Within TASK on r²SCAN geometries, MgZnO2 (Pmc2₁) with 6.25% Mo substitution for Zn (1.3×10²¹ cm⁻³) (ordered alloy, periodic array of neutral dopants, at the undoped r2SCAN lattice, site symmetry 1, no spin-orbit coupling) (remark: not checked against measurements; another form is close in energy, and other methods may prefer it) is found to have a calculated mean energy of the fourth-lowest majority-spin Mo d level in the gap (above the valence band edge) of 3.21 eV, a calculated bottom of the fourth-lowest majority-spin Mo d level in the gap (above the valence band edge) of 3.17 eV, a calculated top of the fourth-lowest majority-spin Mo d level in the gap (above the valence band edge) of 3.22 eV, a filling of the fourth-lowest majority-spin Mo d level in the gap of 100 % and a share on Mo of the fourth-lowest majority-spin Mo d level in the gap of 72 %.